Computed values

Formula & Symmetry & Case & Functional & Volume [Å³/atom] \\
\hline
tetragonal AgLaSn & I4/mmm & - & DFT-PBEsol & 26 \\
rhombohedral Ca4N2ClI & R-3m & (11-20) in-plane biaxial strain of +2.4% & DFT-HSE06 & 22 \\
orthorhombic YNi4Sn & Cmmm & - & SCAN+rVV10 & 15 \\
trigonal FrK2F3 & P-3m1 & - & DFT-r2SCAN & 22 \\
monoclinic Rh3PtGa2 & P2/m & - & MACE-MPA-0 (machine-learned potential) & 14 \\
tetragonal In4GaP4As & I-4m2 & at a pressure of 1 GPa & PET-OMAD-S (machine-learned potential) & 24 \\
SbInSe2 & Cm & - & DFT-HSE06 & 29 \\
trigonal MgZn2Se3 & P31m & - & PET-OMAD-S+D3(BJ) (machine-learned potential) & 23 \\